Simulation summary

## AgInGeO<sub>4</sub> (I-4, no. 82), (100) surface, 8.1 Å film
DFT-r2SCAN results
E<sub>vac</sub> − E<sub>CBM</sub>: 6.0 eV

## Ag<sub>2</sub>CdSiSSe<sub>3</sub> (Cm, no. 8), (010) surface, 8.2 Å film
DFT-PBEsol results
E<sub>vac</sub> − E<sub>CBM</sub>: 4.4 eV

## avogadrite (potassium tetrafluoroborate), (100) surface, 4.3 Å film
HISS results
E<sub>vac</sub> − E<sub>CBM</sub>: 0.8 eV

## CsCNSe (Pnma), (010) surface, 6.3 Å film
HSE12 results
E<sub>vac</sub> − E<sub>CBM</sub>: 1.1 eV

## Al2S2Se (C2/m), sheet, 4 layers
MGGAC results
E<sub>vac</sub> − E<sub>CBM</sub>: 3.5 eV

## Pt<sub>2</sub>Se<sub>3</sub>Te (C2/m, no. 12), two-dimensional (2D) nanosheet, 1 layer
DFT-r2SCAN results
E<sub>vac</sub> − E<sub>CBM</sub>: 4.3 eV

## In2Al2PSb3 (Cm), (010) surface, 8.7 Å film
DFT-PBEsol results
E<sub>vac</sub> − E<sub>CBM</sub>: 4.1 eV

## strontium uranate (R-3m, no. 166), (11-20) surface, 7.8 Å film
DFT-PBEsol results
E<sub>vac</sub> − E<sub>CBM</sub>: 2.8 eV